With HSE06, we obtain for anti-CdI2-type Ti2O a DOS near E_F (about ±0.2 eV) of 0.227 states/eV per atom and a mean Fermi velocity ⟨v_F⟩ of 6.007 10⁵ m/s.
With LDA, we obtain for Sc2ZrAg3 in P4/mmm a DOS near E_F (about ±0.2 eV) of 1.012 states/eV per atom.
With r2SCAN+D3(BJ), we obtain for SrCa in R-3m (on the lattice of BaCa) a DOS near E_F (about ±0.2 eV) of 1.271 states/eV per atom and a mean Fermi velocity ⟨v_F⟩ of 3.987 10⁵ m/s.
With HSE06, we obtain for Cr5Ru3 in P4/mmm a DOS near E_F (about ±0.2 eV) of 0.661 states/eV per atom.